Simulation summary

1. reconstructed amorphous SiO₂ with F, one impact of a neutral 50 eV Ar atom, incident at 30° from the normal, on a line that passes 1.22 Å from F at the top and 0.88 Å from O 3.1 Å below the top, slab at 0 K, depths below the host's highest atom, negative above it: r2SCAN molecular dynamics (remark: one trajectory, not a mean; a learned potential made the glass) depth z of the projectile 27.7 fs into the simulation -0.05 angstrom, depth z of the projectile 32.4 fs into the simulation 0.36 angstrom, depth z of the projectile 49.6 fs into the simulation 1.67 angstrom, depth z of the projectile 53.8 fs into the simulation 1.84 angstrom, depth z of the projectile 90.7 fs into the simulation 2.29 angstrom, depth z of the projectile 127.4 fs into the simulation 1.17 angstrom
2. clean Si(100)-p(2×2) (buckled dimers) + 13.5 F/nm², one impact of a neutral 75 eV Ar atom, normally incident, offset 0.1 Å from the centre of the widest interatomic gap at the top, straight-line path 1.44 Å from the F 0.5 Å below the top and 0.89 Å from the Si 3.5 Å below the top, T_s = 0 K, depth positive into the host from its highest atom, negative above: r2SCAN molecular dynamics (remark: the slab is thin for this impact; one trajectory, not a mean) depth z of the projectile 0.7 fs into the simulation -3.00 angstrom, depth z of the projectile 4.1 fs into the simulation -2.35 angstrom, depth z of the projectile 7.5 fs into the simulation -1.70 angstrom, depth z of the projectile 10.9 fs into the simulation -1.05 angstrom, depth z of the projectile 14.4 fs into the simulation -0.41 angstrom, depth z of the projectile 17.9 fs into the simulation 0.23 angstrom